First-principles data

DFT-r2SCAN run on C2HfMo (#160) finished: average atomic basin volume of hafnium from Bader analysis = 10.8 Å³, average atomic basin volume of molybdenum from Bader analysis = 11.9 Å³, average atomic basin volume of carbon from Bader analysis = 11.5 Å³
r²SCAN+U run on FeO5Sr2Y (#36) finished: average atomic basin volume of strontium from Bader analysis = 16.2 Å³, average atomic basin volume of yttrium from Bader analysis = 12.3 Å³, average atomic basin volume of iron from Bader analysis = 9.4 Å³, average atomic basin volume of oxygen from Bader analysis = 15.0 Å³
DFT-r2SCAN run on ordered Ag2Te0.5Se2.5 (#87) finished: average atomic basin volume of silver from Bader analysis = 18.6 Å³, average atomic basin volume of tellurium from Bader analysis = 22.1 Å³, average atomic basin volume of selenium from Bader analysis = 24.4 Å³
DFT-r2SCAN run on Ba3Mg2O9Pu (#164) finished: average atomic basin volume of barium from Bader analysis = 22.2 Å³, average atomic basin volume of magnesium from Bader analysis = 4.7 Å³, average atomic basin volume of plutonium from Bader analysis = 12.5 Å³, average atomic basin volume of oxygen from Bader analysis = 13.9 Å³
DFT-r2SCAN run on La2MgY2 (#12) finished: average atomic basin volume of lanthanum from Bader analysis = 37.1 Å³, average atomic basin volume of yttrium from Bader analysis = 30.4 Å³, average atomic basin volume of magnesium from Bader analysis = 31.9 Å³
DFT-r2SCAN run on BiGa5Sr5 (#187) finished: average atomic basin volume of strontium from Bader analysis = 22.0 Å³, average atomic basin volume of gallium from Bader analysis = 27.0 Å³, average atomic basin volume of bismuth from Bader analysis = 61.9 Å³
DFT-r2SCAN run on IrLaP2 (#166) finished: average atomic basin volume of lanthanum from Bader analysis = 20.3 Å³, average atomic basin volume of iridium from Bader analysis = 18.8 Å³, average atomic basin volume of phosphorus from Bader analysis = 17.9 Å³
DFT-r2SCAN run on Al2Hf3Zn (#123) finished: average atomic basin volume of hafnium from Bader analysis = 17.6 Å³, average atomic basin volume of zinc from Bader analysis = 18.6 Å³, average atomic basin volume of aluminum from Bader analysis = 19.2 Å³
r²SCAN+rVV10 run on Sc2Te3 (#71) finished: average atomic basin volume of scandium from Bader analysis = 11.8 Å³, average atomic basin volume of tellurium from Bader analysis = 42.1 Å³
r²SCAN+rVV10 run on C10H12FNO3 (#4) finished: average atomic basin volume of carbon from Bader analysis = 9.2 Å³, average atomic basin volume of hydrogen from Bader analysis = 5.2 Å³, average atomic basin volume of oxygen from Bader analysis = 16.1 Å³, average atomic basin volume of nitrogen from Bader analysis = 12.0 Å³, average atomic basin volume of fluorine from Bader analysis = 17.2 Å³
DFT-r2SCAN run on NiRuTi2 (#123) finished: average atomic basin volume of titanium from Bader analysis = 9.7 Å³, average atomic basin volume of nickel from Bader analysis = 16.0 Å³, average atomic basin volume of ruthenium from Bader analysis = 20.6 Å³
DFT-r2SCAN run on HfIn3Mg2 (#65) finished: average atomic basin volume of magnesium from Bader analysis = 7.0 Å³, average atomic basin volume of hafnium from Bader analysis = 21.6 Å³, average atomic basin volume of indium from Bader analysis = 31.1 Å³
DFT-r2SCAN run on AlCaNi2 (#194) finished: average atomic basin volume of calcium from Bader analysis = 14.9 Å³, average atomic basin volume of nickel from Bader analysis = 22.8 Å³, average atomic basin volume of aluminum from Bader analysis = 11.4 Å³
DFT-r2SCAN run on Sc2Mg3Ag2 (C2/m) finished: average atomic basin volume of scandium from Bader analysis = 14.4 Å³, average atomic basin volume of magnesium from Bader analysis = 15.7 Å³, average atomic basin volume of silver from Bader analysis = 37.5 Å³
DFT-r2SCAN run on Fe2Rh4ZnAl (P4/mmm) finished: average atomic basin volume of iron from Bader analysis = 10.1 Å³, average atomic basin volume of rhodium from Bader analysis = 17.5 Å³, average atomic basin volume of zinc from Bader analysis = 10.5 Å³, average atomic basin volume of aluminum from Bader analysis = 5.3 Å³
r²SCAN+rVV10 run on K2PoCl8 (C2/m) finished: average atomic basin volume of potassium from Bader analysis = 21.5 Å³, average atomic basin volume of polonium from Bader analysis = 18.5 Å³, average atomic basin volume of chlorine from Bader analysis = 33.5 Å³
DFT-r2SCAN run on CeNi2Sb2 (P4/nmm) finished: average atomic basin volume of cerium from Bader analysis = 21.4 Å³, average atomic basin volume of nickel from Bader analysis = 15.1 Å³, average atomic basin volume of antimony from Bader analysis = 23.9 Å³
DFT-r2SCAN run on ordered W0.75Mo0.25 (#8) finished: average atomic basin volume of tungsten from Bader analysis = 16.2 Å³, average atomic basin volume of molybdenum from Bader analysis = 14.8 Å³
DFT-r2SCAN run on AsB2Nb5 (#140) finished: average atomic basin volume of niobium from Bader analysis = 14.5 Å³, average atomic basin volume of boron from Bader analysis = 11.3 Å³, average atomic basin volume of arsenic from Bader analysis = 19.1 Å³
DFT-r2SCAN run on CoSi2Sm (#63) finished: average atomic basin volume of samarium from Bader analysis = 17.4 Å³, average atomic basin volume of cobalt from Bader analysis = 14.6 Å³, average atomic basin volume of silicon from Bader analysis = 17.3 Å³
DFT-r2SCAN run on Cr4Mo3V (#47) finished: average atomic basin volume of vanadium from Bader analysis = 11.1 Å³, average atomic basin volume of molybdenum from Bader analysis = 16.2 Å³, average atomic basin volume of chromium from Bader analysis = 12.0 Å³
r²SCAN+rVV10 run on GeP2Sr2 (#14) finished: average atomic basin volume of strontium from Bader analysis = 19.5 Å³, average atomic basin volume of germanium from Bader analysis = 21.0 Å³, average atomic basin volume of phosphorus from Bader analysis = 34.3 Å³
DFT-r2SCAN run on HfY (#187) finished: average atomic basin volume of yttrium from Bader analysis = 19.9 Å³, average atomic basin volume of hafnium from Bader analysis = 33.4 Å³
r²SCAN+rVV10 run on C12H32CuF2N4O4 (#2) finished: average atomic basin volume of nitrogen from Bader analysis = 12.3 Å³, average atomic basin volume of hydrogen from Bader analysis = 4.7 Å³, average atomic basin volume of copper from Bader analysis = 11.9 Å³, average atomic basin volume of carbon from Bader analysis = 7.2 Å³, average atomic basin volume of oxygen from Bader analysis = 17.6 Å³, average atomic basin volume of fluorine from Bader analysis = 17.6 Å³
DFT-r2SCAN run on CsHSeO3 (P-1) finished: average atomic basin volume of cesium from Bader analysis = 35.2 Å³, average atomic basin volume of hydrogen from Bader analysis = 1.7 Å³, average atomic basin volume of selenium from Bader analysis = 17.6 Å³, average atomic basin volume of oxygen from Bader analysis = 17.7 Å³
DFT-r2SCAN run on Ti5B2Se (I4/mcm) finished: average atomic basin volume of titanium from Bader analysis = 11.2 Å³, average atomic basin volume of boron from Bader analysis = 13.8 Å³, average atomic basin volume of selenium from Bader analysis = 22.4 Å³
DFT-r2SCAN run on Ag4S8SnY3 (#166) finished: average atomic basin volume of silver from Bader analysis = 18.8 Å³, average atomic basin volume of yttrium from Bader analysis = 14.3 Å³, average atomic basin volume of tin from Bader analysis = 18.0 Å³, average atomic basin volume of sulfur from Bader analysis = 25.4 Å³
DFT-r2SCAN run on NaCaBeSi2O6F (P212121) finished: average atomic basin volume of sodium from Bader analysis = 8.3 Å³, average atomic basin volume of calcium from Bader analysis = 11.8 Å³, average atomic basin volume of beryllium from Bader analysis = 1.3 Å³, average atomic basin volume of silicon from Bader analysis = 2.8 Å³, average atomic basin volume of oxygen from Bader analysis = 15.6 Å³, average atomic basin volume of fluorine from Bader analysis = 15.1 Å³
r²SCAN+rVV10 run on IrSeTe2Y4 (#10) finished: average atomic basin volume of yttrium from Bader analysis = 16.2 Å³, average atomic basin volume of iridium from Bader analysis = 36.2 Å³, average atomic basin volume of tellurium from Bader analysis = 40.6 Å³, average atomic basin volume of selenium from Bader analysis = 32.6 Å³
DFT-r2SCAN run on B2Mo2Ni (#71) finished: average atomic basin volume of molybdenum from Bader analysis = 12.4 Å³, average atomic basin volume of nickel from Bader analysis = 10.1 Å³, average atomic basin volume of boron from Bader analysis = 8.1 Å³
r²SCAN+rVV10 run on Br3Cl3KTa (#160) finished: average atomic basin volume of potassium from Bader analysis = 22.9 Å³, average atomic basin volume of tantalum from Bader analysis = 11.3 Å³, average atomic basin volume of bromine from Bader analysis = 36.5 Å³, average atomic basin volume of chlorine from Bader analysis = 32.4 Å³
DFT-r2SCAN run on CSnV3 (#63) finished: average atomic basin volume of vanadium from Bader analysis = 11.0 Å³, average atomic basin volume of tin from Bader analysis = 24.3 Å³, average atomic basin volume of carbon from Bader analysis = 11.5 Å³